Calculations on a Ga atom (bonded to 4 O at 1.81 to 1.87 Å) (the higher in coupling of 2 such) in amorphous InGaZnO4 with a low mass density of 5.24 g cm⁻³ (pristine, quenched model 5) with r2SCAN meta-GGA (remark: such values missed their lab check; a learned potential made the glass) yield a nuclear quadrupole coupling constant C_Q of ⁷¹Ga of 14.7 MHz and an asymmetry parameter of the nuclear quadrupole interaction of 0.48.